{"formula": "In4Ga2As3Sb3", "sg": "P3m1", "case": "neutral Sb vacancy (site 2 of 3), 36-atom cell, from the pure elements", "xc": "r²SCAN", "remark": "doubtful", "ΔEf [eV]": 2.04}
{"formula": "NbTa4Ti2", "sg": "P-1, #2", "case": "neutral Ta-on-Ti antisite, 35-atom host supercell, chemical potentials taken from the elemental phases", "xc": "r2SCAN+SOC", "remark": "doubtful: it includes the strain energy of another functional's geometry", "ΔEf [eV]": 0.00}
{"formula": "SnAl3Ni4RuLa6", "sg": "P-6m2, #187", "case": "neutral Ru-on-Ni antisite (12-fold site), 30-atom host supercell, chemical potentials taken from the elemental phases", "xc": "rSCAN", "remark": "doubtful: it includes the strain energy of another functional's geometry", "ΔEf [eV]": 0.37}
{"formula": "Ge5Si2C", "sg": "Cmm2, #35", "case": "neutral missing Ge atom (site 3 of 3), 32-atom host supercell, chemical potentials taken from the elemental phases", "xc": "PET-OMat-S (machine-learned potential)", "ΔEf [eV]": 1.37}
{"formula": "NiCoLa", "sg": "P-6m2, #187", "case": "neutral Ni-on-Co antisite, 24-atom host supercell, chemical potentials taken from the elemental phases", "xc": "MACE-MPA-0 (machine-learned potential)", "ΔEf [eV]": -0.53}
{"formula": "ZnNaP", "sg": "P63/mmc, #194", "case": "neutral missing Na atom, 24-atom host supercell, chemical potentials taken from the elemental phases", "xc": "HSE", "remark": "doubtful: it includes the strain energy of another functional's geometry", "ΔEf [eV]": 2.26}
{"formula": "InAgAu2Sb", "sg": "P3m1, #156", "case": "neutral Ag-on-Sb antisite, 30-atom host supercell, chemical potentials taken from the elemental phases", "xc": "GGA-PBEsol", "ΔEf [eV]": 0.32}
{"formula": "VHfS2Se2", "case": "neutral missing S atom (next to 1 Hf and 2 V) in a sheet, 36-atom host supercell, chemical potentials taken from the elemental phases", "xc": "SevenNet-0 (machine-learned potential)", "ΔEf [eV]": 1.25}
{"formula": "Al2SnO4", "sg": "Ama2, #40", "case": "neutral Sn-on-Al antisite, 42-atom host supercell, chemical potentials taken from the elemental phases", "xc": "HSE", "ΔEf [eV]": 5.98}
{"formula": "Ga4PAs2Sb", "sg": "P-42m, #111", "case": "neutral P-on-As antisite, 32-atom host supercell, chemical potentials taken from the elemental phases", "xc": "r²SCAN", "ΔEf [eV]": -0.03}
{"formula": "CdZn5S6", "sg": "R3", "case": "neutral H interstitial, 24-atom cell, from the pure elements", "xc": "r2SCAN+rVV10", "ΔEf [eV]": 2.28}
{"formula": "Ga4ZnMgO8", "sg": "R3m, #160", "case": "neutral O self-interstitial, 28-atom host supercell, chemical potentials taken from the elemental phases", "xc": "LDA", "remark": "doubtful: it includes the strain energy of another functional's geometry", "ΔEf [eV]": 2.08}
{"formula": "YSc2Al3N6", "sg": "P-3m1", "case": "neutral Sc vacancy, 48-atom cell, from the pure elements", "xc": "GGA-PBEsol", "ΔEf [eV]": 9.40}
{"formula": "Al2GaIn4As7", "sg": "R3m, #160", "case": "neutral Ga-on-In antisite (site 4 of 4), 42-atom host supercell, chemical potentials taken from the elemental phases", "xc": "optB86b-vdW", "remark": "doubtful: it includes the strain energy of another functional's geometry", "ΔEf [eV]": -0.39}
{"formula": "Sn3GeO8", "sg": "Pmmm, #47", "case": "neutral missing Sn atom (site 1 of 3), 24-atom host supercell, chemical potentials taken from the elemental phases", "xc": "SevenNet-0 (machine-learned potential)", "ΔEf [eV]": 11.37}
{"formula": "Li3TaSSe3", "sg": "R3m", "case": "neutral S vacancy, 32-atom cell, from the pure elements", "xc": "HSE", "remark": "doubtful: it includes the strain energy of another functional's geometry", "ΔEf [eV]": 4.16}